Simulation summary

## rhombohedral lithium aluminum disulfide (LiAlS2) (#160)
PBEsol results
remark: doubtful
hole mass (harmonic mean over directions): 0.839 m_e

## tetragonal hafnium germanate (HfGeO4) (#115), lattice fixed to that of HfVO4
r2SCAN results
remark: doubtful
hole mass (harmonic mean over directions): 1.939 m_e

## BiAlO3 (R3m), +1% biaxial strain in the (0001) plane
GLLB-SC results
remark: doubtful
hole mass (harmonic mean over directions): 1.589 m_e

## monoclinic SnSiO4 (#7), +2% biaxial strain in (001), no Poisson relaxation
PBEsol results
remark: doubtful
hole mass (harmonic mean over directions): 5.385 m_e

## rhombohedral Sn3MgO4 (#160)
rev-vdW-DF2 results
hole mass (harmonic mean over directions): 0.579 m_e

## rhombohedral Tl3AsO3 (#160)
r2SCAN results
hole mass (harmonic mean over directions): 1.028 m_e

## monoclinic Ge4N4SO (#8)
SCAN results
hole mass (harmonic mean over directions): 2.078 m_e

## rhombohedral La2ScAlO6 (#148), ε_biax = -1.6% in the (0001) plane
SCAN results
remark: doubtful
hole mass (harmonic mean over directions): 1.767 m_e

## cubic Na3CoO3 (#217), -2.25% axial strain along [001] at fixed cross-section
PBE results
remark: doubtful
hole mass (harmonic mean over directions): 2.458 m_e

## Si3Ge5 (P-43m)
LDA results
hole mass (harmonic mean over directions): 0.126 m_e

## orthorhombic Cd2SeSO8 (#38)
PBEsol results
hole mass (harmonic mean over directions): 1.579 m_e

## monoclinic sodium hydroxide
r2SCAN results
remark: doubtful
hole mass (harmonic mean over directions): 1.454 m_e

## alpha-Si3N4 (P31c), +3.6% shear strain between [0001] and [1-100]
GFN1-xTB (tight binding) results
remark: doubtful
hole mass (harmonic mean over directions): 2.520 m_e

## tin(II) sulfide (SnS), 2D form
LDA results
hole mass (harmonic mean over directions): 0.154 m_e
mean in-plane Young's modulus of the sheet: 33.94 N/m

## tetragonal Zr2PtNiGe2 (#115)
r2SCAN results
hole mass (harmonic mean over directions): 0.456 m_e

## monoclinic TaNbN2 (#5), -3.6% axial strain along [100] at fixed cross-section
WC results
remark: doubtful: the gap is so narrow that the bands may be inverted
hole mass (harmonic mean over directions): 0.745 m_e